Simulation summary

GaAs (#194) | r²SCAN | mass per unit volume: 6.282 g/cm3 | mean NN distance: 2.675 angstrom | unit-cell edge length a: 3.736 angstrom | cell length c: 6.326 angstrom | smallest separation between any gallium atom and another atom: 2.675 angstrom [experimental value: GaAs (cubic, F-43m): density 5.32 g/cm³ (298 K)]
LaAlSe3 (P63/mmc) | GGA-PBEsol | mass per unit volume: 4.918 g/cm3 | mean NN distance: 2.570 angstrom | unit-cell edge length a: 4.572 angstrom | cell length c: 15.03 angstrom | avg. NN distance at the La site (6 neighbors): 2.960 angstrom
ordered GeZr0.5Hf0.5O3 (#123) | GGA-PBE | mass per unit volume: 6.095 g/cm3 | mean NN distance: 2.221 angstrom | unit-cell edge length a: 4.113 angstrom | cell length c: 8.229 angstrom | avg. NN distance at the Hf site (6 neighbors): 2.052 angstrom
ordered LiBa0.5Sr0.5H3 (#123) | GGA-PBEsol | mass per unit volume: 3.537 g/cm3 | mean NN distance: 2.067 angstrom | unit-cell edge length a: 3.856 angstrom | cell length c: 7.731 angstrom | avg. NN distance at the H site (2 neighbors): 1.930 angstrom
ordered Mg0.25Zn0.75O (#26), Pmc21 atomic arrangement with 33% mixed pairs | GGA-PBE | mass per unit volume: 4.783 g/cm3 | mean NN distance: 1.995 angstrom | unit-cell edge length a: 3.296 angstrom | length of lattice vector b: 11.37 angstrom | cell length c: 5.270 angstrom
Al2PBr (#8) | PBE+D3(BJ) | mass per unit volume: 2.643 g/cm3 | mean NN distance: 2.367 angstrom | unit-cell edge length a: 16.75 angstrom | length of lattice vector b: 3.821 angstrom | cell length c: 10.41 angstrom | β (conventional cell): 111.2 deg
MnTi2O4 (Fd-3m), +0.5% uniaxial strain along [110] | GGA-PBEsol | mass per unit volume: 4.699 g/cm3 | mean NN distance: 1.993 angstrom | shortest Mn nearest-neighbour distance: 1.975 angstrom | longest Mn–X distance (X = first-shell neighbor): 1.976 angstrom | mean lateral strain ε_lat: -0.191 % [experimental value: unstrained MnTi2O4 (spinel, Fd-3m): density 4.48 g/cm³ (X-ray density)]
AlNiLa2O6 (#123) | GGA-PBEsol | mass per unit volume: 7.080 g/cm3 | mean NN distance: 2.036 angstrom | unit-cell edge length a: 3.789 angstrom | cell length c: 7.507 angstrom | avg. NN distance at the Ni site (6 neighbors): 1.887 angstrom
ZnTe (#194) | GGA-PBE (remark: doubtful) | mass per unit volume: 6.657 g/cm3 | mean NN distance: 2.887 angstrom [experimental value: ZnTe (F-43m): density 5.7 g/cm³ (300 K)]
YSr3Si8 (#155) | GGA-PBE | mass per unit volume: 3.503 g/cm3 | mean NN distance: 2.647 angstrom | unit-cell edge length a: 9.156 angstrom | cell length c: 11.29 angstrom | avg. NN distance at the Y site (8 neighbors): 3.177 angstrom
AgLaOSe (#156) | GGA-PBE | mass per unit volume: 5.915 g/cm3 | mean NN distance: 2.482 angstrom | unit-cell edge length a: 4.247 angstrom | cell length c: 6.143 angstrom | avg. NN distance at the Se site (3 neighbors): 2.542 angstrom
PtMnSe2 (#164) | GGA-PBE (remark: doubtful) | mass per unit volume: 9.057 g/cm3
VNbSiGe (#47) | GGA-PBE | mass per unit volume: 6.673 g/cm3 | mean NN distance: 2.589 angstrom | unit-cell edge length a: 3.454 angstrom | length of lattice vector b: 3.859 angstrom | cell length c: 4.567 angstrom | avg. NN distance at the V site (12 neighbors): 2.814 angstrom
YCu2Ge2 (I4/mmm) | GGA-PBEsol | mass per unit volume: 7.341 g/cm3 | mean NN distance: 2.539 angstrom | unit-cell edge length a: 4.004 angstrom | cell length c: 10.19 angstrom | avg. NN distance at the Y site (16 neighbors): 3.162 angstrom [experimental value: a = 4.035, c = 10.303 Å (CeAl2Ga2 type)]
AlYAs2 (#123) | GGA-PBEsol | mass per unit volume: 5.068 g/cm3 | mean NN distance: 2.772 angstrom | unit-cell edge length a: 3.921 angstrom | cell length c: 5.665 angstrom | avg. NN distance at the Y site (6 neighbors): 2.792 angstrom
Ag5AuCl6 (#146) | GGA-PBE | mass per unit volume: 4.809 g/cm3 | mean NN distance: 2.558 angstrom | unit-cell edge length a: 7.311 angstrom | cell length c: 21.24 angstrom | avg. NN distance at the Ag site (4 neighbors): 2.624 angstrom